We ran LAK on r2SCAN geometries on an In atom (bonded to 6 O; 3.48 Å from the defect) at an O vacancy holding one H (charge -1; as H on metal; the missing O was bonded to 1 In, 1 Ga and 2 Zn; nearest metals Ga at 1.9 Å, Zn at 2.4 Å, Zn at 2.5 Å, In at 2.9 Å and Ga at 3.4 Å) in amorphous InGaZnO4 (cooled at 270 K/ps) (remark: such values missed their lab check, which had only other elements; a learned potential made the glass; it may ionize in a larger cell; metals trap two of the electrons, and in HSE06 such forms are almost never as stable as charge +1; the sign means little, as η is near 1) and found that its nuclear quadrupole interaction constant C_Q(¹¹⁵In) is 152 MHz.